compound	symmetry	case	functional	remark	result
cubic SiC (silicon carbide)	F4̄3m, #216	[221] tensile deformation with full transverse and shear relaxation	HSE06 on r2SCAN geometries	the same calculation in r2SCAN missed its lab check	ideal strength in tension, estimated at the strain where the r2SCAN stress peaks 52.4 GPa
reaction Ir(cod)(Cp)* → Ir(cod)* + (Cp)* on Ir(100)	-	cod: 1,5-cyclooctadiene	r2SCAN+rVV10//rev-vdW-DF2	the same calculation in rev-vdW-DF2 missed its lab check; DFT didn't follow the whole path	E_a from the adsorbed reactant 0.21 eV; transition-state energy relative to the gas-phase reactant -1.99 eV